{"formula": "TiNbGe", "sg": "Pmmn", "xc": "DFT (PBEsol)", "electronic density of states near the Fermi level (within about 0.2 eV) [states/eV per atom]": 0.667, "Voigt–Reuss–Hill shear modulus [GPa]": 55.07, "Young's modulus (Voigt–Reuss–Hill average) [GPa]": 147.6, "direction-averaged Drude plasma frequency [eV]": 3.933, "product of resistivity and electron mean free path, averaged over directions [10⁻¹⁶ Ω m²]": 14.22, "ν_H": 0.340}
{"formula": "Sr2CuZnO4", "sg": "P4/mmm", "xc": "optB88-vdW", "electronic density of states near the Fermi level (within about 0.2 eV) [states/eV per atom]": 0.085}
{"formula": "Ba2LaZrO6", "sg": "C2/m", "case": "under uniaxial strain of -0.8% in the [010] direction", "xc": "TPSS", "electronic density of states near the Fermi level (within about 0.2 eV) [states/eV per atom]": 1.061}
{"formula": "WPt2Al", "sg": "P4/mmm", "case": "cell parameters taken from WRh2Al", "xc": "DFT (PBEsol)", "electronic density of states near the Fermi level (within about 0.2 eV) [states/eV per atom]": 0.698, "average v_F [10⁵ m/s]": 4.040}
{"formula": "AlV3O6", "sg": "R3", "xc": "SOGGA", "remark": "not the ground state", "electronic density of states near the Fermi level (within about 0.2 eV) [states/eV per atom]": 0.726, "spin polarization around the Fermi energy [%]": 86.13, "largest local magnetic moment (spin contribution) [μB]": 1.865}
{"formula": "HfSnSe4", "sg": "P2/m", "case": "on the lattice of HfTiSe4", "xc": "rVV10", "electronic density of states near the Fermi level (within about 0.2 eV) [states/eV per atom]": 0.252}
{"formula": "Ta2Si", "sg": "I4/mcm", "case": "+3% biaxial strain in the (001) plane, other dimensions held", "xc": "PBEsol+SOC", "electronic density of states near the Fermi level (within about 0.2 eV) [states/eV per atom]": 0.454}
{"formula": "Zr2CoIr3In2", "sg": "C222", "case": "biaxial ε_∥ = +3%, (010) plane", "xc": "mBEEF", "electronic density of states near the Fermi level (within about 0.2 eV) [states/eV per atom]": 0.283, "spin polarization around the Fermi energy [%]": 48.33, "largest local magnetic moment (spin contribution) [μB]": 1.609}
{"formula": "Au3Cu5", "sg": "Cmmm", "case": "biaxial ε_∥ = -2.4%, (001) plane", "xc": "HISS+SOC", "electronic density of states near the Fermi level (within about 0.2 eV) [states/eV per atom]": 0.261, "strain energy E_s [meV per atom]": 7.490, "avg. in-plane stress (+ = tension) [GPa]": -3.364}
{"formula": "CaScSe2", "sg": "P4/mmm", "xc": "SG4", "electronic density of states near the Fermi level (within about 0.2 eV) [states/eV per atom]": 0.390, "average v_F [10⁵ m/s]": 5.929}
{"formula": "beta-MoB", "sg": "Cmcm", "case": "+1% biaxial strain in the (010) plane, other dimensions held", "xc": "DFT (PBEsol)", "electronic density of states near the Fermi level (within about 0.2 eV) [states/eV per atom]": 0.455, "average v_F [10⁵ m/s]": 5.752, "strain energy E_s [meV per atom]": 4.770, "avg. in-plane stress (+ = tension) [GPa]": 7.253}
{"formula": "W3Ag", "sg": "Immm", "xc": "DFT-LDA", "electronic density of states near the Fermi level (within about 0.2 eV) [states/eV per atom]": 0.670, "average v_F [10⁵ m/s]": 4.112}
{"formula": "NiPSe", "sg": "P3m1", "xc": "hybrid DFT (HSE06)", "electronic density of states near the Fermi level (within about 0.2 eV) [states/eV per atom]": 0.293, "average v_F [10⁵ m/s]": 8.283}
{"formula": "Y2N", "sg": "I4_1/amd", "xc": "DFT (PBEsol)", "electronic density of states near the Fermi level (within about 0.2 eV) [states/eV per atom]": 0.961}
{"formula": "MoNiCu", "sg": "P-6m2", "xc": "DFT-LDA", "electronic density of states near the Fermi level (within about 0.2 eV) [states/eV per atom]": 0.375, "average v_F [10⁵ m/s]": 4.779}
{"formula": "NbPt3", "sg": "P4/mmm", "case": "cell parameters taken from MoPt3", "xc": "optB88-vdW", "electronic density of states near the Fermi level (within about 0.2 eV) [states/eV per atom]": 0.737, "average v_F [10⁵ m/s]": 6.067}
{"formula": "HgInSe", "sg": "P-6m2", "case": "on the lattice of HgAlSe", "xc": "TPSS", "electronic density of states near the Fermi level (within about 0.2 eV) [states/eV per atom]": 0.163}
{"formula": "ZnMnP", "sg": "P4/nmm", "xc": "r2SCAN+rVV10", "electronic density of states near the Fermi level (within about 0.2 eV) [states/eV per atom]": 0.405, "spin polarization around the Fermi energy [%]": 57.29, "largest local magnetic moment (spin contribution) [μB]": 2.502}
{"formula": "LaLuZrGa2", "sg": "I-4m2", "case": "external pressure of 8 GPa", "xc": "r2SCAN-L", "electronic density of states near the Fermi level (within about 0.2 eV) [states/eV per atom]": 0.955}
{"formula": "Zn2PbO4", "sg": "Cmmm", "xc": "optB88-vdW", "electronic density of states near the Fermi level (within about 0.2 eV) [states/eV per atom]": 0.163}
{"formula": "NbV2C2", "sg": "R-3m", "xc": "DFT-LDA", "electronic density of states near the Fermi level (within about 0.2 eV) [states/eV per atom]": 0.514}
{"formula": "MgMoCl6", "sg": "R-3", "xc": "PBEsol+SOC", "electronic density of states near the Fermi level (within about 0.2 eV) [states/eV per atom]": 0.554, "largest local magnetic moment (spin contribution) [μB]": 1.622, "maximum absolute m_orb over all atomic sites [μB]": 0.098}
{"formula": "Ag2Al3", "sg": "I4/mmm", "case": "cell parameters taken from Ru2Al3", "xc": "DFT-LDA", "electronic density of states near the Fermi level (within about 0.2 eV) [states/eV per atom]": 0.393}
{"formula": "YAsTe", "sg": "P4/nmm", "case": "on the lattice of ScAsTe", "xc": "DFT (r2SCAN)", "electronic density of states near the Fermi level (within about 0.2 eV) [states/eV per atom]": 0.319}
{"formula": "Y3NiLi2Al3", "sg": "P-62m", "case": "on the lattice of Y3NiZn2Al3", "xc": "TM", "remark": "doubtful: a missing or small moment may come from starting with too little spin, or none", "electronic density of states near the Fermi level (within about 0.2 eV) [states/eV per atom]": 0.939}
{"formula": "Ta6NiPt3", "sg": "Amm2", "case": "(100) in-plane biaxial strain of +1.5%, no out-of-plane cell relaxation", "xc": "hybrid DFT (HSE06)", "electronic density of states near the Fermi level (within about 0.2 eV) [states/eV per atom]": 0.626, "strain energy E_s [meV per atom]": 12.00, "avg. in-plane stress (+ = tension) [GPa]": 7.491}
{"formula": "Sr2PdAg", "sg": "R3m", "xc": "DFT (PBEsol)", "electronic density of states near the Fermi level (within about 0.2 eV) [states/eV per atom]": 0.606, "average v_F [10⁵ m/s]": 4.832, "Voigt–Reuss–Hill shear modulus [GPa]": 8.84, "Young's modulus (Voigt–Reuss–Hill average) [GPa]": 23.61, "second-order elastic constant C11 [GPa]": 59.79, "second-order elastic constant C12 [GPa]": 39.76}
{"formula": "NbTi2Ru3", "sg": "P4/mmm", "case": "cell parameters taken from ZrTi2Ru3", "xc": "DFT (PBEsol)", "electronic density of states near the Fermi level (within about 0.2 eV) [states/eV per atom]": 0.643}
{"formula": "RuCuAl2", "sg": "Fm-3m", "xc": "hybrid DFT (HSE06)", "electronic density of states near the Fermi level (within about 0.2 eV) [states/eV per atom]": 0.326, "average v_F [10⁵ m/s]": 8.512, "Voigt–Reuss–Hill shear modulus [GPa]": 56.28, "Young's modulus (Voigt–Reuss–Hill average) [GPa]": 152.3, "second-order elastic constant C11 [GPa]": 197.9, "second-order elastic constant C12 [GPa]": 160.2}
{"formula": "CaPdAs", "sg": "P-6m2", "xc": "DFT (r2SCAN)", "electronic density of states near the Fermi level (within about 0.2 eV) [states/eV per atom]": 0.432, "average v_F [10⁵ m/s]": 6.551, "direction-averaged Drude plasma frequency [eV]": 5.203, "in-plane Drude plasma frequency [eV]": 5.924, "bare c-axis plasma frequency ω_p,c [eV]": 3.319, "product of resistivity and electron mean free path, averaged over directions [10⁻¹⁶ Ω m²]": 13.76}
{"formula": "RhCo7", "sg": "Fm-3m", "xc": "DFT-LDA", "electronic density of states near the Fermi level (within about 0.2 eV) [states/eV per atom]": 1.422, "spin polarization around the Fermi energy [%]": -49.46, "largest local magnetic moment (spin contribution) [μB]": 1.805}
{"formula": "HfCoNiSi3", "sg": "R3m", "case": "-0.5% biaxial strain in the (0001) plane", "xc": "hybrid DFT (HSE06)", "electronic density of states near the Fermi level (within about 0.2 eV) [states/eV per atom]": 0.253, "strain energy E_s [meV per atom]": 0.659, "avg. in-plane stress (+ = tension) [GPa]": -1.410}